Simulation summary

PBEsol predicts that orthorhombic MnFe3PtNi3 (Imm2, #44) (-1% biaxial strain in the (001) plane) has a calculated band gap Eg of 0.00 eV.
PBEsol gives rhombohedral BaLa2Pt (R-3m, #166) a calculated band gap Eg of 0.00 eV.
SOGGA predicts that trigonal FeNiSe (P-3m1, #164) (on the lattice of FeNiTe) has a near-Fermi-level density of states (DOS, window half-width ≈ 0.2 eV) of 0.752 states/eV per atom, a DOS spin polarization near EF of -7.35 %, a largest local spin magnetic moment μ_spin of 2.591 μ_B and a M_orb for the most magnetic atomic species of 0.053 μ_B.
SevenNet-0 (machine-learned potential) gives tetragonal MgRuCo2C (P4/mmm, #123) a K0 of 166 GPa.
r2SCAN predicts that monoclinic HfTi2Zn2Al2 (C2/m, #12) has a minimum first-shell coordination distance d_min of Ti of 2.807 Å and a maximum first-shell bond length around titanium of 2.938 Å.
HSE06 predicts that tetragonal CuPTe3 (P4_2/mnm, #136) (-2.25% biaxial strain in the (001) plane, other dimensions held) has a calculated band gap Eg of 0.00 eV.
LDA predicts that rhombohedral SnCdSeTe (R3m, #160) (remark: doubtful: it includes the strain energy of another functional's geometry) has a ΔEf of -0.34 eV atom⁻¹.
AM05 predicts that rhombohedral Hf3In2 (R-3m, #166) (at 2 GPa) has a V/N of 20.8 Å³ per atom.